Task: estimate the r2SCAN meta-GGA result for a neutral oxygen vacancy defect in MnCsO6At (No. 149) (relative to the pure elements, supercell of 27 atoms).
Answer: defect formation energy 0.5 eV

Q: What does HSE06 hybrid DFT give for Ni6Fe3Mn (No. 11)?
A: The density of states within about 0.4 eV of the Fermi level is 0.227 states/eV per atom, the spin polarisation near the Fermi level is -14.25 % and the largest spin moment on one atom is 3.922 μB.